DFT results

| Crystal | Space group | Case | Functional | Work function [eV] |
|---|---|---|---|---|
| (010)-oriented W2ZrHfC4 surface | C2/m, No. 12 | 7.9 Å film | DFT-r2SCAN | 3.6 |